First-principles data

When In3SeBr3 (Pmc21) is calculated with r2SCAN+rVV10, the density is 5.03 g/cm³ and the cohesive energy is 2.89 eV/atom.

When TiWSb2O8 (P1) is calculated with r2SCAN+rVV10, the density is 6.50 g/cm³, the energy above competing phases is 9 meV/atom and the cohesive energy is 5.72 eV/atom.

We ran DFT-r2SCAN on Y$_{2}$PdSi$_{3}$ (P6/mmm, no. 191) and found that its density is 5.24 g/cm³, its energy above competing phases is -67 meV/atom, its cohesive energy is 5.36 eV/atom and its states at Fermi level is 0.35 per eV per atom.

We ran r2SCAN+rVV10 on Rb$_{3}$H$_{2}$(OH) (P2/m, no. 10) and found that its density is 3.07 g/cm³, its energy above competing phases is 18 meV/atom and its cohesive energy is 2.53 eV/atom.